| Formula | Space group | System | Method | Remark | Result |
|---|---|---|---|---|---|
| LiScTiRuO6 | P21 | - | r²SCAN | - | density ρ 4.851 g/cm3; ⟨dNN⟩ 1.943 Å; cell length a 5.094 Å; unit-cell edge length b 5.296 Å; length of lattice vector c 7.534 Å; cell angle beta (conventional cell) 90.37 ° |
| Ti5Ru4Cu | P4/m | (110) surface, 14.4 Å film | HSE06 | doubtful: it includes the strain energy of another functional's geometry | γ_surf 3.0 J/m² |
| LaNiSnSi | Cmcm, No. 63 | - | PBEsol | - | D(E) averaged from about 0.2 eV below to about 0.2 eV above EF 0.413 states/eV per atom |
| In3Bi3Se8 | R-3m | - | r²SCAN | - | cell length a 8.511 Å; length of lattice vector c 20.45 Å; density ρ 6.225 g/cm3; ⟨dNN⟩ 2.767 Å; average bond length from Se to its 4 closest atoms 2.873 Å |
| Sc3Ag2RhGe3 | Amm2, No. 38 | - | TM | doubtful: it includes the strain energy of another functional's geometry | mixing enthalpy with respect to P-62m ScRhGe and P-62m ScAgGe 27.62 meV atom⁻¹ |
| MgY2Cu2 | P4/mbm, No. 127 | neutral native Y interstitial (Y_{i}), 30-atom cell, μi = μi(pure element) | MS1 | doubtful: it includes the strain energy of another functional's geometry | formation energy 2.1 eV |
| CsBC4N4 | C2/c, No. 15 | neutral C vacancy (V_{C}), 40-atom cell, μi = μi(pure element) | PBEsol | - | formation energy 2.7 eV |
| Hf2Co12Si7 | P-6, No. 174 | neutral Co vacancy (V_{Co}) (11-fold site), 42 atoms per supercell | PBEsol | - | net spin magnetic moment per cell 0.999 μ_B; largest on-site spin moment 0.152 μ_B |